Q: What does r2SCAN+rVV10 give for amorphous As34Sb27Se39 (remark: a learned potential made the glass)?
A: The dens. is 5.093 g/cm3, the elastic modulus (E) is 21.1 GPa, the mean coordination number ⟨r⟩ is 2.69, the mean bond distance is 2.590 Å and the formation energy relative to the pure elements is -0.0457 eV atom⁻¹.

Q: What does r2SCAN with HSE06's shift give for glassy Si:H (32 at.% H, 2.124 g/cm3) (remark: a learned potential made the glass; this method failed a lab check: refractive index)?
A: The index of refraction at 633 nm is 3.552.

Q: What does r2SCAN+rVV10 give for glassy B21.2Si12.4Na6.4O59.9 (remark: a learned potential made the glass)?
A: The dens. is 2.116 g/cm3, the elastic modulus (E) is 37.0 GPa, the ⟨CN_cation⟩ is 3.78, the mean bond distance is 1.704 Å and the formation energy relative to the pure elements is -2.66 eV atom⁻¹.

Task: estimate the r²SCAN result for glassy La21Zr12.4Sc4.1O62.5 (remark: a learned potential made the glass).
Answer: total dielectric constant (electronic + ionic) 23.2

Task: estimate the r²SCAN result for amorphous Hf44Sc44Y12 oxide (remark: a learned potential made the glass).
Answer: total dielectric constant (electronic + ionic) 19.6

Q: What does r2SCAN+rVV10 give for amorphous Zn75W13In12 oxide (remark: a learned potential made the glass)?
A: The dens. is 6.129 g/cm3, the elastic modulus (E) is 84.0 GPa, the ⟨CN_cation⟩ is 4.50, the mean bond distance is 1.988 Å and the formation energy relative to the pure elements is -1.74 eV atom⁻¹.

Q: What does r2SCAN with HSE06's shift give for amorphous Ge48Se40Te12 (remark: a learned potential made the glass)?
A: The index of refraction at 1550 nm is 3.879.

Task: estimate the r2SCAN with HSE06's shift result for glassy ITZO (Zn:Sn:In = 53:26:21) (remark: a learned potential made the glass).
Answer: index of refraction at 633 nm 2.098

Q: What does r²SCAN give for amorphous Si56Ba32B12 oxide (remark: a learned potential made the glass)?
A: The total dielectric constant (electronic + ionic) is 8.02.

Q: What does r²SCAN give for amorphous Ge13Se75S12 (remark: a learned potential made the glass)?
A: The total dielectric constant (electronic + ionic) is 7.32.

Task: estimate the r2SCAN+rVV10 result for amorphous Zr70Si20Al10 oxynitride with 29% N (remark: a learned potential made the glass).
Answer: dens. 4.836 g/cm3, elastic modulus (E) 140 GPa, ⟨CN_cation⟩ 5.56, mean bond distance 2.061 Å and formation energy relative to the pure elements -2.86 eV atom⁻¹

Q: What does r²SCAN give for amorphous Hf50Ba24Si18Zr8 oxynitride with 22% N (remark: a learned potential made the glass)?
A: The total dielectric constant (electronic + ionic) is 15.9.

Task: estimate the r2SCAN+rVV10 result for glassy silicon-tellurium-selenium (47 at.% Si, 27 at.% Te and 26 at.% Se) (remark: a learned potential made the glass).
Answer: dens. 3.729 g/cm3, elastic modulus (E) 27.0 GPa, mean coordination number ⟨r⟩ 2.94, mean bond distance 2.405 Å and formation energy relative to the pure elements -0.109 eV atom⁻¹

Q: What does r²SCAN give for glassy Al14.9Si13.7Hf11.7O32.2N27.4 (remark: a learned potential made the glass)?
A: The total dielectric constant (electronic + ionic) is 12.6.

Q: What does r2SCAN+rVV10 give for glassy Hf24.9Al8.4Y1.8O65 (remark: a learned potential made the glass)?
A: The dens. is 8.222 g/cm3, the elastic modulus (E) is 159 GPa, the ⟨CN_cation⟩ is 6.06, the mean bond distance is 2.061 Å and the formation energy relative to the pure elements is -3.64 eV atom⁻¹.

Task: estimate the r2SCAN with HSE06's shift result for amorphous Ge12Sb12Se76 (remark: a learned potential made the glass).
Answer: index of refraction at 1550 nm 2.790

Q: What does r2SCAN+rVV10 give for glassy Zr32.1Y4.4O48.9N14.6 (remark: a learned potential made the glass)?
A: The dens. is 5.483 g/cm3, the elastic modulus (E) is 138 GPa, the ⟨CN_cation⟩ is 6.16, the mean bond distance is 2.163 Å and the formation energy relative to the pure elements is -3.19 eV atom⁻¹.

Q: What does r2SCAN+rVV10 give for amorphous Zr41Si33Hf26 oxide (remark: a learned potential made the glass)?
A: The dens. is 5.309 g/cm3, the elastic modulus (E) is 105 GPa, the ⟨CN_cation⟩ is 5.54, the mean bond distance is 1.998 Å and the formation energy relative to the pure elements is -3.41 eV atom⁻¹.

Task: estimate the r2SCAN+rVV10 result for glassy Sr-doped Ta2O5 (21 cation % Sr) (remark: a learned potential made the glass).
Answer: dens. 7.197 g/cm3, elastic modulus (E) 79.2 GPa, ⟨CN_cation⟩ 6.08, mean bond distance 2.134 Å and formation energy relative to the pure elements -3.13 eV atom⁻¹

Q: What does r²SCAN give for amorphous Si40C36H24 at 2.502 g/cm³ (remark: a learned potential made the glass)?
A: The total dielectric constant (electronic + ionic) is 10.1.

Task: estimate the r²SCAN result for amorphous Si39Ca35B26 oxide (remark: a learned potential made the glass).
Answer: total dielectric constant (electronic + ionic) 6.84

Task: estimate the r2SCAN with HSE06's shift result for glassy Si23.3La8.5Al3.5O64.7 (remark: a learned potential made the glass).
Answer: index of refraction at 633 nm 1.630

Task: estimate the r2SCAN with HSE06's shift result for glassy germanium-tellurium-selenium (27 at.% Ge, 51 at.% Te and 22 at.% Se) (remark: a learned potential made the glass; this method failed a lab check: Tauc gap, between like materials).
Answer: calculated band gap energy by the Tauc method 0.854 eV

Q: What does r2SCAN+rVV10 give for amorphous Ti55Ta45 oxide (remark: a learned potential made the glass)?
A: The dens. is 5.894 g/cm3, the elastic modulus (E) is 104 GPa, the ⟨CN_cation⟩ is 5.59, the mean bond distance is 1.949 Å and the formation energy relative to the pure elements is -3.16 eV atom⁻¹.

Task: estimate the r2SCAN with HSE06's shift result for glassy Ta18.2Hf6.4Si5.8O69.7 (remark: a learned potential made the glass).
Answer: calculated band gap energy by the Tauc method 4.91 eV and index of refraction at 633 nm 1.955

Task: estimate the r2SCAN with HSE06's shift result for glassy germanium-tellurium-sulfur (39 at.% Ge, 50 at.% Te and 11 at.% S) (remark: a learned potential made the glass; this method failed a lab check: Tauc gap, between like materials).
Answer: calculated band gap energy by the Tauc method 0.574 eV

Task: estimate the r2SCAN+rVV10 result for glassy germanium-tellurium-sulfur (47 at.% Ge, 23 at.% Te and 30 at.% S) (remark: a learned potential made the glass).
Answer: dens. 4.474 g/cm3, elastic modulus (E) 30.0 GPa, mean coordination number ⟨r⟩ 2.94, mean bond distance 2.490 Å and formation energy relative to the pure elements -0.0770 eV atom⁻¹

Task: estimate the r2SCAN with HSE06's shift result for glassy Zn17.2Sn8.6Ge6.3W5.2O62.7 (remark: a learned potential made the glass).
Answer: calculated band gap energy by the Tauc method 3.47 eV and index of refraction at 633 nm 1.978

Q: What does HSE06 give for glassy germanium-antimony-tellurium (22 at.% Ge, 6 at.% Sb and 72 at.% Te) (remark: a learned potential made the glass)?
A: The calculated band gap excluding tail states is 1.20 eV.

Q: What does r²SCAN give for melt-quenched amorphous zirconium-tungsten (67 at.% Zr and 33 at.% W) (remark: a learned potential made the glass)?
A: The dens. is 9.708 g/cm3, the mean coordination number ⟨r⟩ is 12.5, the mean bond distance is 3.102 Å and the formation energy relative to the pure elements is 0.201 eV atom⁻¹.

Q: What does r2SCAN with HSE06's shift give for glassy Al24.8Si9.9Ca6.6O48.7N10 (remark: a learned potential made the glass)?
A: The calculated band gap energy by the Tauc method is 5.35 eV and the index of refraction at 633 nm is 1.722.

Q: What does r²SCAN give for glassy gallium-germanium-selenium (17 at.% Ga, 16 at.% Ge and 67 at.% Se) (remark: a learned potential made the glass)?
A: The total dielectric constant (electronic + ionic) is 9.05.